Calculated properties

Formula  Symmetry  Functional  Compression modulus [GPa]
CsCu6O8  #137  r2SCAN  19
KSc3O5  Pnma  r2SCAN+rVV10  92
CaYAlO4  #63  r2SCAN  178
HfSiTe  #129  r2SCAN+D4  49
Hf7Nb42Ge23  #6  r2SCAN  172
Pb2Mn3O8  #166  r2SCAN+U+rVV10  62
LiMg4Zn2AlO8  #139  r2SCAN+rVV10  175
Zr3InC  #221  r2SCAN  140
HfRe  #221  PBEsol  224
V4CrRu6Te  #139  r2SCAN  71
CuIn2PSe2  #119  r2SCAN+rVV10  67
Ba6Lu2Al4O15  #13  r2SCAN  107
Ta2Au6Al  #12  r2SCAN  182
PbSi31  #217  r2SCAN  93
NaLa2Th2Pa  #164  r2SCAN  33
CsBa16O16  #65  r2SCAN+rVV10  25